First-principles data

Calculations on La<sub>3</sub>SnSb in Cmmm with r2SCAN+rVV10 yield an interband ε<sub>2</sub> averaged over 800–2500 nm of 25.